{"formula": "orthorhombic Ca(N₃)₂", "sg": "Fddd", "case": "(010) surface plane, top layer 2 N, then CaN₂", "xc": "r²SCAN", "energy of filled surface states above the top of the valence band [eV]": 0.45, "mean of the two principal surface stresses (tension positive) [N/m]": 0.0}